## (111)-oriented rock-salt MgO/CaO superlattice, repeat unit of 1 + 1 cation layers, cell fully relaxed in R-3m, pseudocubic a, b, c from shortest to longest, fixed-cell monodomain response at 0 K
PBEsol results
remark: not checked against measurements; r2SCAN+rVV10 misses the rise in permittivity seen in real (Be,Mg)O films
effective dielectric permittivity across the layers for a field swing of ±1 MV/cm: 13.5
polarization change ΔP_⊥ under 1 MV/cm applied normal to the layers: 1.10 μC/cm²
dielectric energy density under a field of 1 MV/cm applied normal to the layers: 0.55 J/cm³

## rutile-phase TiO2 containing 2 Al in place of Ti and 1 vacant O site per 16 formula units, (100) film with in-plane lattice fixed to RuO2, most favorable arrangement found, P1 symmetry, in the ideal rutile frame, one domain, fixed-cell response at 0 K
PBEsol results
remark: the same calculation in r2SCAN+rVV10 missed its lab check; the rutile cell can't hold a distortion that may lower it; the cell is polar, so this may be a frozen ferroelectric's response; undoped rutile TiO2 comes out much too soft
large-signal out-of-plane permittivity over ±1 MV/cm: 71.6
induced OOP polarization at 1 MV/cm (dielectrically stiffer sense): 6.02 μC/cm²
stored energy density U (E = 1 MV/cm, out of plane, stiffer polarity): 2.93 J/cm³

## rutile TiO2 with 2 Al for Ti and 1 O vacancy in 8 formula units, lowest arrangement found, (110) film at -2% biaxial strain, space group Cm, the ideal rutile cell's axes a ≤ b, single domain at 0 K and fixed strain
LDA results
remark: the same calculation in r2SCAN+rVV10 missed its lab check; undoped rutile TiO2 comes out much too soft
large-signal out-of-plane permittivity over ±1 MV/cm: 25.0
induced OOP polarization at 1 MV/cm (dielectrically stiffer sense): 2.06 μC/cm²
stored energy density U (E = 1 MV/cm, out of plane, stiffer polarity): 1.01 J/cm³

## (La, Ga) co-substituted perovskite SrTiO3 (4 La on Sr sites and 4 Ga on Ti sites per 8 formula units), one special quasirandom structure, stress-free geometry, space group P1, pseudocubic a ≤ b ≤ c, mechanically clamped single domain at 0 K
r2SCAN+rVV10 with PBEsol's Born charges and ε∞ results
remark: this method missed its lab check; the cell is polar, so this may be a frozen ferroelectric's response; omits the quantum motion that keeps real SrTiO3 non-polar
dielectric constant along a between fields of ±1 MV/cm: 57.2
induced polarization along the a axis at 1 MV/cm for the stiffer field polarity: 4.92 μC/cm²
dielectric energy density under 1 MV/cm applied in the less polarizable sense along a: 2.38 J/cm³
field-induced polarization along a at 1 MV/cm (softer sense): 5.03 μC/cm²
a-axis stored energy density U at 1 MV/cm for the softer polarity: 2.47 J/cm³

## (La, Al) co-substituted perovskite SrTiO3 (1 La on Sr sites and 1 Al on Ti sites per 4 formula units), lowest arrangement found, (001) film clamped to the lattice of SrRuO3, space group P1, pseudocubic axes a ≤ b, single domain at 0 K and fixed strain
LDA results
remark: the same calculation in r2SCAN+rVV10 missed its lab check; for one orientation of the dopants; the cell is polar, so this may be a frozen ferroelectric's response; omits the quantum motion that keeps real SrTiO3 non-polar
large-signal out-of-plane permittivity over ±1 MV/cm: 52.8
induced OOP polarization at 1 MV/cm (dielectrically stiffer sense): 4.55 μC/cm²
stored energy density U (E = 1 MV/cm, out of plane, stiffer polarity): 2.26 J/cm³

## SrTiO3 (perovskite, 4 f.u. cell, 1 Ba in place of Sr), (001) film at -2% biaxial strain, space group Cmm2, pseudocubic axes a ≤ b, single domain at 0 K and fixed strain
r2SCAN+rVV10 with PBEsol's Born charges and ε∞ results
remark: this method missed its lab check; for one orientation of the dopants; the cell is polar, so this may be a frozen ferroelectric's response; its symmetry isn't settled; omits the quantum motion that keeps real SrTiO3 non-polar
large-signal out-of-plane permittivity over ±1 MV/cm: 43.1
induced OOP polarization at 1 MV/cm (dielectrically stiffer sense): 3.08 μC/cm²
stored energy density U (E = 1 MV/cm, out of plane, stiffer polarity): 1.50 J/cm³

## rutile TiO2 with 1 Ga for Ti and 1 Ta for Ti in 8 formula units, lowest arrangement found, stress-free, space group Cm, the ideal rutile cell's axes a ≤ b, single domain at 0 K and fixed strain
PBEsol results
remark: the same calculation in r2SCAN+rVV10 missed its lab check; the cell is polar, so this may be a frozen ferroelectric's response; undoped rutile TiO2 comes out much too soft
effective dielectric constant along the b axis over a ±1 MV/cm field range: 154
induced polarization ΔP_b at 1 MV/cm (E ∥ b, polarity with the weaker response): 12.99 μC/cm²
stored energy density at 1 MV/cm along the b axis for the stiffer field polarity: 6.13 J/cm³
field-induced polarization at 1 MV/cm along b in the softer sense: 14.08 μC/cm²
stored energy density at 1 MV/cm along the b axis for the softer field polarity: 6.81 J/cm³

## 8-formula-unit perovskite SrTiO3 cell containing 1 Mg in place of Ti and 1 vacant O site, minimum-energy configuration among those sampled, fully optimized, P1 symmetry, a ≤ b ≤ c in pseudocubic notation, monodomain, clamped-cell response at 0 K
r2SCAN+rVV10 with PBEsol's Born charges and ε∞ results
remark: this method missed its lab check; the cell is polar, so this may be a frozen ferroelectric's response; its symmetry isn't settled; omits the quantum motion that keeps real SrTiO3 non-polar
large-signal permittivity along c over ±1 MV/cm: 155
field-induced polarisation along c at 1 MV/cm, stiffer sense: 13.47 μC/cm²
electrostatic energy density stored under a c-axis field of 1 MV/cm in the stiffer sense: 4.38 J/cm³
field-induced polarization at 1 MV/cm along c (softer field polarity): 13.82 μC/cm²
volumetric energy density stored on charging to 1 MV/cm along c with the softer bias polarity: 4.20 J/cm³

## perovskite SrTiO3 with 5 Sn for Ti in 8 formula units, one quasi-random cell, stress-free, space group P1, pseudocubic axes a ≤ b ≤ c, single domain at 0 K and fixed strain
LDA results
remark: not checked against measurements; seems to include a switch that may be irreversible; the cell is polar, so this may be a frozen ferroelectric's response; omits the quantum motion that keeps real SrTiO3 non-polar
effective dielectric constant along the b axis over a ±1 MV/cm field range: 86.2
induced polarization ΔP_b at 1 MV/cm (E ∥ b, polarity with the weaker response): 2.98 μC/cm²
stored energy density at 1 MV/cm along the b axis for the stiffer field polarity: 1.40 J/cm³
field-induced polarization at 1 MV/cm along b in the softer sense: 12.10 μC/cm²
stored energy density at 1 MV/cm along the b axis for the softer field polarity: 3.13 J/cm³

## rutile TiO2, (111) film strained 25% of the way to the lattice of RhO2, space group C2/m, the ideal rutile cell's axes a ≤ b, single domain at 0 K and fixed strain
r2SCAN+rVV10 with PBEsol's Born charges and ε∞ results
remark: this method missed its lab check; its symmetry isn't settled; undoped rutile TiO2 comes out much too soft
large-signal out-of-plane permittivity over ±1 MV/cm: 260
P_ind normal to the film (E = 1 MV/cm): 22.97 μC/cm²
out-of-plane energy storage density at 1 MV/cm: 9.54 J/cm³

## anatase TiO2 with 1 Hf for Ti in 8 formula units, (101) film at -2% biaxial strain, space group Cm, the ideal anatase cell's axes, single domain at 0 K and fixed strain
r2SCAN+rVV10 with PBEsol's Born charges and ε∞ results
remark: this method missed its lab check
large-signal out-of-plane permittivity over ±1 MV/cm: 66.0
induced OOP polarization at 1 MV/cm (dielectrically stiffer sense): 5.31 μC/cm²
stored energy density U (E = 1 MV/cm, out of plane, stiffer polarity): 2.60 J/cm³

## TiO2 (anatase, 8 f.u.) with Ti partially replaced by 2 In and 2 Ta, most stable configuration found, cell and ions fully relaxed, P-1 symmetry, ideal anatase axes (a ≤ b), single-domain response at fixed strain, T = 0 K
PBEsol results
remark: the same calculation in r2SCAN+rVV10 missed its lab check
effective dielectric constant along the b axis over a ±1 MV/cm field range: 49.6
induced polarisation along the b axis at 1 MV/cm: 4.30 μC/cm²
W_st (1 MV/cm, E ∥ b): 2.09 J/cm³